First-principles data

tetragonal Al₂KNaSi₂ (space group P4mm, tetragonal), aluminum-site tin, 1 in 16 | r²SCAN | doped-site bond distance d_avg, averaged over the 4 nearest neighbours: 2.675 Å
theta-Al2O3 (space group C2/m), Re substituting for Al (4-fold site), 1 in 12 | HSE06 (remark: doubtful: a label or description may not fit the structure that was computed) | doped-site bond distance d_avg, averaged over the 4 nearest neighbours: 2.020 Å
tetragonal GeS₂ (space group I4̄2d, tetragonal), germanium-site sodium, 1 in 10 | r²SCAN | doped-site bond distance d_avg, averaged over the 4 nearest neighbours: 2.859 Å | volumetric strain based on volume per atom: 2.899 %
monoclinic AlGa₄InP₆ (space group C2, monoclinic), indium-site tin, 1 in 4 | r²SCAN (remark: doubtful: the k-mesh, or the interpolation on it, may be too coarse) | doped-site bond distance d_avg, averaged over the 4 nearest neighbours: 2.507 Å
Sr2Ag4GaSn3 (space group C222), Sb substituting for Sn (4-fold site), 1 in 9 | PBEsol | doped-site bond distance d_avg, averaged over the 4 nearest neighbours: 2.750 Å | volumetric strain based on volume per atom: 0.372 %
scheelite-type BaO₄W, tungsten-site sodium, 1 in 8 | r²SCAN | doped-site bond distance d_avg, averaged over the 4 nearest neighbours: 2.367 Å | volumetric strain based on volume per atom: 0.169 %
orthorhombic Cu₂HgS₄Si (space group Pmn2₁, orthorhombic), copper-site tellurium, 1 in 8 | r²SCAN | doped-site bond distance d_avg, averaged over the 4 nearest neighbours: 2.718 Å | volumetric strain based on volume per atom: 5.154 %
orthorhombic AgAlO₂ (space group Pna2₁, orthorhombic), silver-site gold, 1 in 8 | HSE06 (remark: doubtful: a label or description may not fit the structure that was computed) | doped-site bond distance d_avg, averaged over the 4 nearest neighbours: 2.503 Å
zinc-blende CdSe (space group F4̄3m, cubic), cadmium-site scandium, 1 in 16 | r²SCAN (remark: doubtful: a missing or small moment may come from starting with too little spin, or none) | doped-site bond distance d_avg, averaged over the 4 nearest neighbours: 2.591 Å
monoclinic Ba₄In₂O (space group P2₁/m, monoclinic), oxygen-site sulfur, 1 in 4 | r²SCAN | doped-site bond distance d_avg, averaged over the 4 nearest neighbours: 3.032 Å | volumetric strain based on volume per atom: 1.816 %
orthorhombic AlInPSb (space group Pmc2₁, orthorhombic), antimony-site tin, 1 in 8 | r²SCAN (remark: doubtful: the k-mesh, or the interpolation on it, may be too coarse) | doped-site bond distance d_avg, averaged over the 4 nearest neighbours: 2.703 Å
monoclinic Ca₃O₈V₂ (space group C2/m, monoclinic), vanadium-site gold, 1 in 8 | HSE06 | doped-site bond distance d_avg, averaged over the 4 nearest neighbours: 1.917 Å | volumetric strain based on volume per atom: -0.535 %